Simulation summary

Formula	System	Functional	Effective CN of Cr	Average first-shell bond length of Cr [Å]	Effective CN of Hf	Average first-shell bond length of Hf [Å]	Effective CN of Zr	Average first-shell bond length of Zr [Å]
polar orthorhombic (Pca21) Hf0.5Zr0.5O2 with Cr on 18.8% of the cation sites and compensating vacancies on 4.69% of the O sites	stress-free, one quasi-random Hf13Zr13Cr6O61 cell	r²SCAN+rVV10	5.1	1.982	6.3	2.114	6.6	2.134